Simulation summary

compound  symmetry  system  method  remark  result
Cu2Al2Se2TeS  P1  -  DFT (PBEsol)  doubtful  mean electronic relative permittivity 8.566; long-wavelength refractive index (mean over directions) 2.927
In5Al2SiSb6  P1  well-separated dopants  hybrid DFT (HSE06)  -  theoretical widest gap near the Fermi level 0.869 eV; theoretical gap between filled and empty levels 0.000 eV
VNbO4  P-6m2  -  optB88-vdW  -  density of states within about 0.4 eV of the Fermi level 0.478 states/eV per atom; spin polarisation near the Fermi level -5.45 %; largest spin moment on one atom 0.626 μB
Mg3Y4Ru2  P2/m  (110) surface, 3.4 Å film  DFT (PBEsol)  -  theoretical band gap 0.00 eV
Zn2PBr  P-4m2  S substituting for Br, 1 in 8  DFT (r2SCAN)  -  substitution energy 0.81 eV
A15 V3Au  Pm-3n  Sc replacing vanadium, substitution level 1/24  r2SCAN+SOC  -  density of states within about 0.4 eV of the Fermi level 1.272 states/eV per atom
(110)-oriented W3GeSi5 surface  I4mm  6.8 Å slab  DFT (r2SCAN)  -  surface energy 2.29 J/m2
AgSn4  Ccce  -  hybrid DFT (HSE06)  -  density of states within about 0.4 eV of the Fermi level 0.407 states/eV per atom
W3SeO12  R-3  -  EV93  doubtful  electron effective mass 0.62 m_e
Ba2CdSe3  Pnma  Bi substituting for Cd, 1 in 8  DFT (PBEsol)  doubtful  substitution energy 2.11 eV
9R-BaRuO3  R-3m  Rb substituting for Ba (site 2 of 2), 1 in 6  PET-OMAD-S (machine-learned potential)  -  substitution energy 2.71 eV
(001)-oriented TaNb2 surface  I4/mmm  19.7 Å slab  DFT (r2SCAN)  -  surface energy 2.43 J/m2
Ag2HgGeTe4  I-4  -  PBEsol+D3(BJ)  -  theoretical band gap 0.00 eV
Pt8Te  I4/mmm  -  DFT (PBEsol)  -  lowest optical phonon at the zone centre (negative if imaginary) 50.71 cm⁻¹
(100)-oriented Sc2Ga3AlN6 surface  C2/m  13.6 Å slab  DFT (PBEsol)  -  electron affinity 3.21 eV
Ag2ZnBr4  P-42m  -  DFT (r2SCAN)  -  formation energy -0.79 eV/atom